Computed values

## substrate-free HfO2 film 6 cation layers thick, cut parallel to the (001) plane of the tetragonal P42/nmc crystal, 1 oxygen per 25 Å² of each face exchanged for 2 chlorine apiece, indices for lattice parameters 3.6, 3.6 and 5.2 Å
HSE06 on r²SCAN+rVV10 geometries results
remark: not checked against measurements; the film left that phase as it relaxed, and what it became depends on the search
area-normalized excess energy ΔE/2A (average of both faces, relative to the crystal and free HCl and H2O at 0 K): 0.628 J/m^2
energy with respect to the bulk monoclinic (P21/c) phase and isolated HCl and H2O molecules at 0 K: 320.7 meV per cation
ΔE_rxn per O exchanged for 2 Cl (clean-slab reference, HCl consumed, H2O formed, negative if favored): -1.113 eV
abs. face-to-face vacuum-level offset: 1.19 eV

## Pca2_1 ZrO2 (001) slab in vacuum (2 cation layers), 1 extra F⁻ on the positive face and 1 F in place of O on the negative per 27 Å² cell, polar c-axis, faces named by the as-cut polarization direction
HSE06 on r²SCAN+rVV10 geometries results
remark: not checked against measurements; the film left that phase as it relaxed, and what it became depends on the search
area-normalized excess energy ΔE/2A (average of both faces, relative to the crystal and free HF and H2O at 0 K): 0.699 J/m^2
energy with respect to the bulk monoclinic (P21/c) phase and isolated HF and H2O molecules at 0 K: 644.8 meV per cation
E_vac at the face with positive polarisation charge referenced to E_vac at the face with negative polarisation charge: 0.93 eV

## Pca2_1 Hf0.5Zr0.5O2 (001) slab in vacuum (6 cation layers), [001] polar axis, layer-by-layer Hf/Zr ordering, O → 2 F exchange on both faces (2 per face per 26 Å²), faces assigned by as-cut polarity
LDA on r²SCAN+rVV10 geometries results
remark: not checked against measurements; the film left that phase as it relaxed, and what it became depends on the search
area-normalized excess energy ΔE/2A (average of both faces, relative to the crystal and free HF and H2O at 0 K): -1.586 J/m^2
energy with respect to the bulk monoclinic (P21/c) phase and isolated HF and H2O molecules at 0 K: -392.4 meV per cation
E_vac at the face with positive polarisation charge referenced to E_vac at the face with negative polarisation charge: 0.00 eV